{"formula": "Ag2PdSe2", "sg": "Cmc2_1", "xc": "PBEsol", "remark": "without LO-TO splitting", "highest Γ-point phonon frequency [cm-1]": 217}
{"formula": "Y5TiZn6", "sg": "Immm", "xc": "PET-MAD-S 1.6 (machine-learned potential)", "remark": "without LO-TO splitting", "highest Γ-point phonon frequency [cm-1]": 186}
{"formula": "Co2Ti3Ge4", "sg": "C2/m", "xc": "PET-OMat-S (machine-learned potential)", "remark": "without LO-TO splitting", "highest Γ-point phonon frequency [cm-1]": 319}
{"formula": "CAl4Br6O", "sg": "R3m", "xc": "rVV10", "remark": "without LO-TO splitting", "highest Γ-point phonon frequency [cm-1]": 2034}